crystal; case; functional; remark; core-level C 1s binding-energy shift (relative to C bonded to 3 H and C in gaseous Hf(MeCp)2Me(OMe)) [eV]
low-cristobalite SiO2 (101) facet terminated by single silanols at 4.9/nm²; "C atom (in C13H17Hf; bonded to 3 H and C; one of 2 alike) of the adsorbed product of the step O-H* + Hf(MeCp)2Me(OMe) → O-Hf(MeCp)2Me* + MeOH, coverage 0.61 per nm²"; HSE06 ΔSCF on r2SCAN+rVV10 geometries; "not checked against measurements; the product may have lower forms"; -0.26